Computed values

TaNiGe (P-62m, no. 189)
functional: TPSS
N(E) within ~0.2 eV of E_F: 0.722 states/eV per atom

ordered Sr2AsCl0.5Br0.5 (P-1, no. 2), under an applied pressure of 1.5 GPa
functional: r2SCAN
conduction-band effective mass: 0.37 m_e

CoPt2In3 (P-3m1, no. 164)
functional: HSE06
net magnetization: 0.32 μ_B/atom

V4W (I4/m, no. 87)
functional: PET-OMat-S (machine-learned potential)
Hill shear modulus: 29.40 GPa
polycrystalline Young's modulus (Hill): 83.82 GPa
C11: 237.3 GPa
C12: 176.5 GPa
C13: 148.9 GPa
C33: 269.2 GPa

CdCoF5 (Immm), +3.6% shear strain between [010] and [001]
functional: r2SCAN
remark: doubtful: two programs disagree under PBEsol
net magnetization: 0.57 μ_B/atom

CaZrSiGeO7 (P1, no. 1)
functional: vdW-DF2
calculated minimum direct energy gap: 4.614 eV

MnFe3Ni12 (P4/mmm, no. 123)
functional: HISS
N(E) within ~0.4 eV of E_F: 0.137 states/eV per atom
electron spin polarization in an energy window around E_F: 41.56 %
highest spin moment of any atom: 4.062 μ_B

K2MgH4 (I4/mmm, no. 139)
functional: SevenNet-0 (machine-learned potential)
Hill shear modulus: 18.77 GPa
polycrystalline Young's modulus (Hill): 46.35 GPa
C11: 61.66 GPa
C12: 16.74 GPa
C13: 18.77 GPa
C33: 36.99 GPa

Hf2N2Se (P6_3/mmc, no. 194), under biaxial strain of -1.6% in the (0001) plane
functional: MS0
reciprocal of the direction-averaged inverse hole effective mass: 0.391 m_e
E_strain: 9.607 meV/atom
average in-plane stress (σ_xx + σ_yy)/2 (tensile > 0): -6.263 GPa

ZrGa3 (I4/mmm, no. 139)
functional: r2SCAN
bulk modulus: 110 GPa

AlNi (C2/m, no. 12)
functional: HSE06
calculated energy band gap: 0.00 eV
observed: AlNi (CsCl structure, Pm-3m): band gap = 0 eV (metallic, no gap)

Ge6Se5Te (C2/m, no. 12), +3% strain along the [100] axis, no transverse cell relaxation
functional: PBEsol
calculated energy band gap: 0.00 eV

Mn5Pt (Cmmm, no. 65), under +1.12% shear between [001] and [100]
functional: PBEsol+DMFT
largest lasting magnetic moment of any d shell in the paramagnetic regime: 1.998 μ_B
max. d-shell μ_inst: 2.741 μ_B
m*/m_band: 3.192

ZnHg6Te7 (R3m, no. 160)
functional: r2SCAN
enthalpy of formation: -0.23 eV per atom

SnMgS2 (R-3m, no. 166), under an applied pressure of 1.5 GPa
functional: r2SCAN
lattice parameter a: 3.858 Å
lattice parameter c: 19.40 Å
density ρ: 4.127 g/cm^3
mean nearest-neighbour (NN) spacing: 2.696 Å
mean distance d_avg of the 6 nearest atoms from the Mg site: 2.634 Å

NiCu4Al2 (R-3m, no. 166)
functional: EAM (force field)
remark: doubtful: it relaxed to a cell whose proportions differ from the given one's by over 8%
lowest q = 0 optical phonon frequency ν_opt (minus sign if imaginary): 35.66 cm-1

LaCoNb2O7Br (P4/mmm, no. 123), (001) plane strained biaxially by +1.5%, remaining dimensions unchanged
functional: r2SCAN
N(E) within ~0.4 eV of E_F: 0.240 states/eV per atom
electron spin polarization in an energy window around E_F: -96.94 %
highest spin moment of any atom: 2.646 μ_B
E_strain: 5.873 meV/atom
average in-plane stress (σ_xx + σ_yy)/2 (tensile > 0): 4.410 GPa

RbKNaSb (P-6m2, no. 187)
functional: SevenNet-l3i5 (machine-learned potential)
enthalpy of formation: -0.44 eV per atom

HfTi3CrC5 (R3m, no. 160)
functional: r2SCAN
enthalpy of formation: -0.76 eV per atom

C4H5NO4Se (P-1), on the lattice of C4H5NO4S
functional: rVV10
remark: doubtful
conduction-band effective mass: 1.76 m_e

MgIr2Sn2 (P-3m1, no. 164)
functional: r2SCAN
lattice parameter a: 4.472 Å
lattice parameter c: 5.428 Å
density ρ: 11.41 g/cm^3
mean nearest-neighbour (NN) spacing: 2.688 Å
minimum Ir–neighbor distance d_min: 2.673 Å

MnSe (R-3m)
functional: PBEsol
calculated energy band gap: 0.31 eV
observed: MnSe (NaCl type, Fm-3m): band gap = 2.5 eV

PSiF7 (P-1, no. 2)
functional: rVV10
lowest q = 0 optical phonon frequency ν_opt (minus sign if imaginary): 41.50 cm-1

NaScS2 (P6_3/mmc, no. 194)
functional: PBEsol
reciprocal of the direction-averaged inverse hole effective mass: 0.490 m_e